Computed values

r2SCAN+rVV10//rev-vdW-DF2 gives Al(N(CH3)2)(CH3O)(ads) on Al-terminated ZrAl3(110) in the D0₂₃ structure (remark: the same calculation in rev-vdW-DF2 missed its lab check) a ΔEf (vs. Al(s), CH4(g), NH3(g), H2O(g), H2(g)) of 0.34 eV.